Simulation summary

[r2SCAN+D3(BJ)] Th4O4Se3S in I4mm (remark: doubtful: it includes the strain energy of another functional's geometry): ThOSe–ThOS mixing energy (P4/nmm endmembers as reference) = 7.384 meV/atom